DFT results

1. CO adsorbed on the Al/Ru-terminated RuAl(110) surface: rev-vdW-DF2 d(C_ads–Ru_surf), shortest 1.88 Å, r(C–O) within the adsorbate 1.16 Å